First-principles data

Q: What does HSE06 give for orthorhombic ZnCd$_{2}$MgO$_{4}$ in Pmm2?
A: The calculated smallest direct gap is 0.161 eV.